Formula & Case & Functional & Remark & Fermi contact term for ⁶⁹Ga [MHz] & Axial hyperfine coupling constant b of ⁶⁹Ga (with A∥ = a + 2b) [MHz] \\
\hline
hexagonal gallium nitride & Pt$_{\mathrm{i}}$ center, charge +1, spin 1/2, about C1 symmetry, nucleus: Ga with 4 N at 1.92 to 1.98 Å and 1 Pt at 2.65 Å, 2.65 Å from the atom with the most spin & DFT-HSE06 & the isotropic part lacks core polarization & -21.7 & 0.55 \\
monoclinic gallium oxide & Ti$_{\mathrm{Ga}}$–C$_{\mathrm{O}}$ pair, charge 0, spin 1/2, on the Ga site with 6 O at a mean 2.00 Å and the O site with 3 Ga at a mean 1.87 Å, about Cs symmetry, nucleus: Ga with 4 O at 1.83 to 1.87 Å, 3.32 Å from the atom with the most spin, mean of 2 alike & DD-PBE0 on HSE06 geometries & this charge is never the stable one; the isotropic part lacks core polarization & -7.60 & 0.29 \\